Computed values

Q: What does HISS give for Hf6PtAl2 (P-62m) (-2% biaxial strain in the (11-20) plane)?
A: The volume is 19.7 Å³ per atom.

Task: estimate the SG4 result for rhombohedral InBiO2 (R-3m).
Answer: density of states within about 0.2 eV of the Fermi level 0.148 states/eV per atom

Q: What does HSE06 hybrid DFT give for CdHg3Zn2Te6 (P3m1)?
A: The calculated smallest direct gap is 0.693 eV.

Task: estimate the DFT (PBEsol) result for monoclinic Sc4InYN6 (C2/m).
Answer: bulk modulus 196 GPa

Q: What does vdW-DF3-opt2 give for trigonal HgAlSF (P3m1)?
A: The formation energy is -1.57 eV per atom.

Task: estimate the r2SCAN meta-GGA result for monoclinic InGaNBi (Pm).
Answer: volume 22.2 Å³ per atom

Task: estimate the DFT (PBEsol) result for tetragonal Pb2AlNbO6 (P4/mmm).
Answer: volume 12.1 Å³ per atom

Task: estimate the rev-vdW-DF2 result for rhombohedral ZnSiN2 (R3m) (under an applied pressure of 10 GPa).
Answer: volume 10.1 Å³ per atom